Compound; Theory; Remark; Rate per path of hopping along the step's foot (25 °C) [s⁻¹]; Rate per path of hopping along the step's foot (100 °C) [s⁻¹]; Rate per path of hopping along the step's foot (250 °C) [s⁻¹]; Rate per path of hopping along the step's foot (400 °C) [s⁻¹]
single Nb adatom at a close-packed step on the Cu(100) surface; transition-state theory on RPBE with r2SCAN+rVV10's prefactor; "the same calculation in r2SCAN+rVV10 missed its lab check on barriers; the adatom is metastable, as it's lower once it enters or rearranges the surface; functionals disagree on its spin"; 2e+07; 2.1e+08; 3.1e+09; 1.4e+10